Computed values

Q: What does r2SCAN+rVV10 give for the band of the antisymmetric C-H stretch of CH3 bonded to O (6 modes per cell) at the reacting site before the step O-Hf(OMe)3* + H2O → O-Hf(OH)(OMe)2* + MeOH (earlier: Hf(OMe)4 monomer binds at O-H and loses OMe as MeOH) on hydroxylated α-cristobalite SiO$_2$(101) (single silanols, 4.9 OH/nm²) (supercell cross-section 1.6 nm²) (remark: such values missed their lab check in r2SCAN+rVV10)?
A: The harmonic wavenumber of the band's lowest mode is 3053 cm-1 and the harmonic wavenumber of the band's highest mode is 3075 cm-1.

Q: What does r2SCAN+rVV10 give for the band of the symmetric C-H stretch of CH3 bonded to N (2 modes per cell) at the reacting site after the step SiMe3(NMe2) → SiMe3* + NMe2* on clean (110) surface of copper (supercell cross-section 1.1 nm²) (remark: such values missed their lab check in r2SCAN+rVV10; the product may have lower forms)?
A: The harmonic wavenumber of the band's lowest mode is 2929 cm-1 and the harmonic wavenumber of the band's highest mode is 2935 cm-1.